Formula & Space group & System & Functional & Remark & Result \\
\hline
HfMoS3Te & P3m1 & at 3 GPa & r²SCAN+D3(BJ) & - & average DOS within approximately ±0.2 eV of the Fermi level 0.583 states/eV per atom \\
monoclinic Pb$_{2}$Mn$_{2}$S$_{3}$Te & Pm, #6 & - & DFT (r2SCAN) & not the ground state & E$_{f}$ -0.71 eV atom⁻¹ \\
rhombohedral YZn$_{2}$SbO$_{6}$ & R3, #146 & - & DFT (r2SCAN) & - & V/N 11.9 Å3/atom \\
MgCdSi2P4 & I-4 & - & PET-OMAD-S (machine-learned potential) & without LO-TO splitting & highest optical phonon frequency at Γ 475 1/cm \\
NaCaLuF6 & P3 & - & SevenNet-0 (machine-learned potential) & - & E$_{f}$ -3.75 eV atom⁻¹ \\
orthorhombic K$_{5}$H$_{4}$I & Immm, #71 & - & DFT (r2SCAN) & without LO-TO splitting & highest optical phonon frequency at Γ 706 1/cm \\
tetragonal intermetallic Sr$_{3}$CaCu$_{2}$ & P4/mmm, #123 & - & SevenNet-0 (machine-learned potential) & - & Hill shear modulus 8.88 GPa; Young's modulus (Voigt–Reuss–Hill average) 23.42 GPa; elastic constant C$_{11}$ 41.69 GPa; elastic constant C$_{12}$ 10.62 GPa; elastic constant C$_{13}$ 13.82 GPa; elastic constant C$_{33}$ 34.12 GPa \\
monoclinic In$_{2}$Ga$_{2}$SSe$_{3}$ & Pm, #6 & -2% biaxial strain in the (001) plane & DD-r²SCANH & - & computed electronic band gap 2.25 eV \\